DFT results

CaMgAl2O5 in Cm by PBEsol → volume per atom 10.6 Å³/atom
ScHfAu4Si2 in Amm2 by r2SCAN → volume per atom 17.4 Å³/atom